Simulation summary

| Compound | Symmetry | System | Method | Result |
|---|---|---|---|---|
| Sc$_3$Pd$_2$NiSn$_3$ | P$\bar{6}$2m | - | HSE06 | electronic DOS in a window of about ±0.4 eV centered on the Fermi energy 0.255 states/eV per atom |
| Mg$_5$MnS$_6$ | C2/m | - | r2SCAN+rVV10 | largest local magnetic moment (spin contribution) 4.504 Bohr magnetons |
| Zr2InAl | Pmmm | (110) surface, 5.0 Å film | SG4 | surface energy σ 1.65 J m⁻² |
| LuSi2NbO8 | I-4 | neutral Si vacancy (site 1 of 2), 60-atom cell | HSE06 | theoretical largest eigenvalue gap in the neighborhood of the Fermi level 2.595 eV; theoretical energy gap between occupied and unoccupied states 2.595 eV; total spin moment per cell 4 Bohr magnetons; largest local magnetic moment (spin contribution) 0.759 Bohr magnetons |